At the DFT (PBEsol) level, U4Pd3PtAu16 in P-43m (remark: doubtful: the cell and its end members may not have kept one structure) shows an excess enthalpy over a mechanical mixture of F-43m UPdAu4 and F-43m UPtAu4 of -37.57 meV per atom.